{"compound": "slab model of the orthorhombic Pca21 ZrO₂ (001) surface (free-standing, 6 cation layers)", "system": "polar axis c, with 1 × (O replaced by N on the positive face and O replaced by F on the negative face) per 27 Å² cell", "method": "one-shot HSE06 on r2SCAN+rVV10 orbitals and geometries", "remark": "not checked against measurements; the k-mesh can miss a band edge", "ionisation energy (polarization's positive face) [eV]": 8.06, "ionisation energy (polarization's negative face) [eV]": 7.55, "electron affinity (polarization's positive face) [eV]": 3.69, "electron affinity (polarization's negative face) [eV]": 3.18, "computed band gap (counting any surface states) [eV]": 4.37}
{"compound": "free-standing rock-salt (Fm-3m) MgO(210) slab with 16 cation layers", "system": "2×1 cell, with 2 H2O taken up on each face per 39 Å² cell", "method": "one-shot HSE06 on r2SCAN+rVV10 orbitals and geometries", "remark": "not checked against measurements; sensitive to the arrangement of H; the k-mesh can miss a band edge", "ionisation energy (mean of both faces) [eV]": 5.89, "electron affinity (mean of both faces) [eV]": 0.98, "computed band gap (counting any surface states) [eV]": 4.91}
{"compound": "a free-standing (011) film of 8 cation layers cut from monoclinic (P21/c) Hf0.5Zr0.5O2", "system": "Hf and Zr in alternate planes, with 1 H2O taken up on each face per 38 Å² cell", "method": "one-shot HSE06 on r2SCAN+rVV10 orbitals and geometries", "remark": "this method missed its lab check; sensitive to the arrangement of H; the k-mesh can miss a band edge", "ionisation energy (from the bulk band edge, mean of both faces) [eV]": 6.91}
{"compound": "c-CeO₂(110) (fluorite, Fm-3m, free-standing slab, 3 cation layers)", "system": "bare", "method": "one-shot HSE06 on r2SCAN+rVV10 orbitals and geometries", "remark": "not checked against measurements; the k-mesh can miss a band edge", "ionisation energy (mean of both faces) [eV]": 5.31}
{"compound": "substrate-free alpha-Al₂O₃ film (R-3c corundum) with (11-20) orientation and 2 layers of cations", "system": "indexed on a 4.8 × 4.8 × 13.0 Å cell, bare", "method": "r2SCAN+rVV10", "remark": "not checked against measurements; it may have no barrier to the lower form; only metastable; the k-mesh can miss a band edge", "ionisation energy (mean of both faces) [eV]": 6.99, "electron affinity (mean of both faces) [eV]": 3.35, "computed band gap (counting any surface states) [eV]": 3.63}
{"compound": "a free-standing (111) film of 8 cation layers cut from polar orthorhombic (Pca21) HfO2", "system": "polar axis c, with 1 × (OH⁻ added on the positive face and H⁺ added on the negative face) per 45 Å² cell", "method": "r2SCAN+rVV10", "remark": "not checked against measurements; sensitive to the arrangement of H; the k-mesh can miss a band edge", "ionisation energy (polarization's positive face) [eV]": 6.52, "ionisation energy (polarization's negative face) [eV]": 5.82, "electron affinity (polarization's positive face) [eV]": 2.26, "electron affinity (polarization's negative face) [eV]": 1.56, "computed band gap (counting any surface states) [eV]": 4.26}
{"compound": "isolated slab of 12 cation layers cleaved from bulk rutile TiO₂ (P42/mnm) along the (001) plane", "system": "bare", "method": "one-shot HSE06 on r2SCAN+rVV10 orbitals and geometries", "remark": "not checked against measurements; the k-mesh can miss a band edge", "ionisation energy (mean of both faces) [eV]": 6.89}
{"compound": "a free-standing (001) film of 6 cation layers cut from polar orthorhombic (Pca21) HfO2", "system": "polar axis c, 1×2 cell, with 2 × (OH⁻ added on the positive face and H⁺ added on the negative face), doped with 2 Lu for Hf and 1 O vacancy per 52 Å² cell, dopants in the outermost cation layer at the polarization's positive face", "method": "one-shot HSE06 on r2SCAN+rVV10 orbitals and geometries", "remark": "not checked against measurements; includes a lasting rearrangement of the host; sensitive to the arrangement of H; the k-mesh can miss a band edge; 4f levels left out", "ionisation energy (polarization's positive face) [eV]": 7.38, "ionisation energy (polarization's negative face) [eV]": 6.40, "electron affinity (polarization's positive face) [eV]": 2.31, "electron affinity (polarization's negative face) [eV]": 1.33, "computed band gap (counting any surface states) [eV]": 5.07}